Computed values

crystal, symmetry, method, mean atomic volume [Å³ per atom]
Cs4CuSb2Br12, C2/m, r2SCAN+rVV10, 33.8